PET-OMat-S+D3(BJ) (machine-learned potential) gives TeSe$_{3}$O$_{8}$ [Ama2, no. 40] (remark: without LO-TO splitting) a top optical phonon of 861 cm-1.

DFT (PBEsol) predicts that Ga$_{3}$AlAs$_{2}$Bi$_{2}$ [Pmm2, no. 25] (remark: without LO-TO splitting) has a top optical phonon of 324 cm-1.

DFT (PBEsol) predicts that Al2NP [P3m1] has an elastic constant C44 of 45.47 GPa, a Poisson's ratio (Hill average) of 0.296, a Vickers hardness (empirical estimate) of 8.304 GPa, a longitudinal speed of sound in a polycrystal of 8.319 km/s, a transverse speed of sound in a polycrystal of 4.474 km/s and an elastic Debye temperature of 603.7 K.

When AlAs (F-43m) is measured, the smallest direct gap is 3.02 eV. vdW-DF3-opt1 predicts that zinc-blende AlAs [F-43m] has a theoretical smallest direct gap of 1.819 eV.

DFT-LDA predicts that Ta$_{2}$Mo$_{2}$CN$_{3}$ [Pm, no. 6] has a density of states within about 0.2 eV of the Fermi level of 0.266 states/eV per atom.

r²SCAN+SOC gives MoIr [Cmmm, no. 65] a density of states within about 0.2 eV of the Fermi level of 0.814 states/eV per atom and a mean Fermi velocity of 3.714 10⁵ m/s.

GAM gives Zr$_{2}$CuP [Amm2, no. 38] a volume of 16.8 Å³/atom.

DFT (PBEsol) predicts that La$_{3}$AsO$_{6}$ [R$\bar{3}$, no. 148] has a bulk modulus of 123 GPa.

hybrid DFT (HSE06) gives PtCu [P6$_{3}$/mmc, no. 194] a volume of 13.8 Å³/atom.

DFT (r2SCAN) predicts that Hf$_{3}$Cu$_{2}$ [I4/mmm, no. 139] (at a pressure of 4 GPa) has a volume of 17.3 Å³/atom.

DFT (PBEsol) predicts that Sr₃AuN [Pm-3m] has a density of states within about 0.2 eV of the Fermi level of 0.533 states/eV per atom, a shear modulus (Hill average) of 26.90 GPa, a Young's modulus (Hill average) of 67.47 GPa, an elastic constant C11 of 96.24 GPa, an elastic constant C12 of 20.49 GPa and an elastic constant C44 of 21.34 GPa.

DFT (r2SCAN) gives Ba$_{3}$Cr$_{2}$S$_{6}$ [I4/mmm, no. 139] a lowest optical phonon at the zone centre (negative if imaginary) of 46.32 cm⁻¹.

DFT-LDA predicts that TeAsF [P3m1, no. 156] (remark: doubtful) has a mean electronic relative permittivity of 12.29 and a long-wavelength refractive index (mean over directions) of 3.506.

SOGGA11 gives Hf$_{3}$SeS$_{2}$ [Cmcm, no. 63] a longitudinal speed of sound in a polycrystal of 4.929 km/s, a transverse speed of sound in a polycrystal of 2.807 km/s and an elastic Debye temperature of 354.7 K.

hybrid DFT (HSE06) gives LiMn$_{2}$IO$_{6}$ [R3, no. 146] a net moment of 0.20 μB/atom.

optPBE-vdW gives Na$_{2}$Pd$_{3}$O$_{4}$ [Immm, no. 71] (ε_[001] = +2%, uniaxial) a volume of 12.8 Å³/atom.

hybrid DFT (HSE06) predicts that Ba$_{2}$P [Fm$\bar{3}$m, no. 225] has a lowest optical phonon at the zone centre (negative if imaginary) of 78.92 cm⁻¹.

DFT-LDA gives PbSe2 [I4/mcm] (at 0.5 GPa) a lowest optical phonon at the zone centre (negative if imaginary) of -50.35 cm⁻¹.

Experiment gives unstrained PdP2 (C2/c) a band gap of 0.65 eV. GW (G0W0 from r²SCAN) predicts that PdP$_{2}$ [C2/c, no. 15] (ε_[001] = -1.6%, uniaxial) has a theoretical band gap of 0.68 eV.

PET-OMAD-S (machine-learned potential) gives RbLiCdSeS [C2221] a transverse speed of sound in a polycrystal of 1.687 km/s and an elastic Debye temperature of 191.8 K.

DFT (r2SCAN) gives Sc$_{2}$Sn [I4/mmm, no. 139] a volume of 23.1 Å³/atom.

vdW-DF-cx gives MgSc3Ru2 [P4/mmm] an energy of formation of -0.48 eV/atom.

hybrid DFT (HSE06) predicts that Na$_{3}$EuBi$_{2}$S$_{6}$ [C2/m, no. 12] has an energy of formation of -1.08 eV/atom.

DFT (PBEsol) gives CsLi$_{2}$Sb [Fm$\bar{3}$m, no. 225] (remark: doubtful) a static permittivity of 35.8.

HISS predicts that In$_{2}$Al$_{2}$P$_{3}$As [R3m, no. 160] (in the In$_{2}$Ga$_{2}$P$_{3}$As lattice) has a theoretical smallest direct gap of 2.191 eV.

r²SCAN+rVV10 predicts that Zr$_{3}$S$_{4}$Te$_{2}$ [P$\bar{3}$m1, no. 164] has a volume of 25.5 Å³/atom.

DFT-LDA gives Au$_{2}$TeS [Cmc2$_{1}$, no. 36] a density of states within about 0.4 eV of the Fermi level of 0.231 states/eV per atom.

In the lab, ZnGeAs2 (I-42d) shows a band gap of 1.15 eV (chalcopyrite, at Γ). mBEEF gives chalcopyrite ZnGeAs$_{2}$ a theoretical band gap of 0.53 eV.

DFT (r2SCAN) gives ZnSbP [I212121] (on the lattice of ZnAsP) (remark: without LO-TO splitting) a top optical phonon of 382 cm-1.

DFT (PBEsol) predicts that MgHfN2 [Pnma] (remark: without LO-TO splitting) has a top optical phonon of 747 cm-1.

PET-OMAD-S+D3(BJ) (machine-learned potential) gives Ba$_{3}$S$_{2}$Te [P$\bar{3}$m1, no. 164] a lowest optical phonon at the zone centre (negative if imaginary) of 65.21 cm⁻¹.

hybrid DFT (HSE06) gives rock-salt InAs a density of states within about 0.4 eV of the Fermi level of 0.416 states/eV per atom and a highest zone-centre vibration of the computed cell of 164.0 cm⁻¹.